DFT results

## intermetallic PdAu (100) (#129), film thickness 4.3 Å
PET-OMAD-S (machine-learned potential) results
surface energy per unit area: 1.65 J/m2